PBE0-D3(BJ)//ωB97X-D3(BJ) gives gaseous Hf(SiH3)(OMe)3 (name: trimethoxo(silyl)hafnium) (remark: not checked against measurements; the ion is at best metastable) an anion vertical detachment energy of 0.96 eV.
B2GP-PLYP-D3(BJ)//ωB97X-D3(BJ) gives gaseous ReI5 (name: rhenium pentaiodide) (remark: not checked against measurements; includes a large, rough spin-orbit shift; spin-contaminated; probably a little low, as the bonds to iodine come out too short) an anion vertical detachment energy of 3.72 eV.